{"compound": "interstitial oxygen near the interfaces of SiO2 on the polar basal faces of 4H-SiC", "system": "depth 3.9 Å in the amorphous SiO2 from interface 2 with the C-face (000-1) 4H-SiC, bonds to 2 Si when charged 0, to 2 Si when charged -2", "method": "TASK", "remark": "one site in one model; shallow levels aren't counted; includes a wider rearrangement of the stack; its rebonding leaves an atom further out short of a bond; the defect moves or rebonds away from this site; its depth differs with its charge", "stable charge across the gap of 4H-SiC [e]": -2}